{"formula": "α-quartz SiO2", "sg": "P3221", "case": "vacancy of O next to interstitial H, charge +1", "xc": "r2SCAN", "Q_O (Bader, single atom at r = 6.3 Å from the defect centre) [e]": -1.61}